First-principles data

At the DFT-r2SCAN level, PdSc15O16(SeO3)8 (space group P1) shows an E_form of -2.61 eV/atom.

According to DFT-r2SCAN, CsV4C4 (space group #65) has an E_form of -0.26 eV/atom.

As measured, WO3 (monoclinic, P21/c) has a formation enthalpy of -842.7 kJ/mol (298 K). At the r²SCAN+U level, WO3 (space group P21/c) shows an E_form of -2.16 eV/atom.

According to r²SCAN+rVV10, CsMgScSe2S (space group #10) has an E_form of -1.73 eV/atom.

At the DFT-r2SCAN level, Sc11Nb3O24 (space group #1) shows an E_form of -3.61 eV/atom.

According to DFT-r2SCAN, Na2MgSnSi4O12 (space group #5) has an E_form of -2.76 eV/atom.

At the DFT-r2SCAN level, La2CuN2 (space group #139) shows an E_form of -1.17 eV/atom.

According to DFT-r2SCAN, Ti3CuAu2 (space group #51) has an E_form of -0.34 eV/atom.